RPBE//rev-vdW-DF2 predicts that adsorbed NO on the ruthenium (0001) surface already bearing 1.9 methylcyclopentadienyl groups per square nanometer (surface cell area 1.59 nm²) (remark: the same calculation in rev-vdW-DF2 missed its lab check on clean surfaces; the clean surface's cell may differ in width) has a change in adsorption energy from the clean surface (positive if weaker) of -0.05 eV.

rev-vdW-DF2 gives Rh(acac)(CO)₂* on Rh(111) with 15.9 Zn per nm² preadsorbed (1.57 nm² cell, acac: acetylacetonate) (remark: this method missed its lab check on clean surfaces; it binds differently on the clean surface) a change in adsorption energy from the clean surface (positive if weaker) of 2.41 eV.